DFT results

rhombohedral Ca3Al2Te6 [R3], -1% biaxial strain in the (0001) plane; PBEsol+D3; strain-induced change in total energy 1.446 meV per atom; mean in-plane stress σ_∥ (positive = tensile) -0.575 GPa
Mg2SiO4 [P-3m1], +0.5% biaxial strain in the (0001) plane; PET-OMat-S (machine-learned potential); strain-induced change in total energy 0.362 meV per atom; mean in-plane stress σ_∥ (positive = tensile) 1.059 GPa
trigonal Ba2ZnF6 [P-3m1], -1.5% uniaxial strain along [0001]; DFT (PBEsol); strain-induced change in total energy 0.842 meV per atom; σ_uniaxial (tensile > 0) -1.272 GPa
Li2TlPO4 [I-42m], -1% uniaxial strain along [100]; PET-MAD-S 1.6 (machine-learned potential); strain-induced change in total energy 0.112 meV per atom; σ_uniaxial (tensile > 0) -0.333 GPa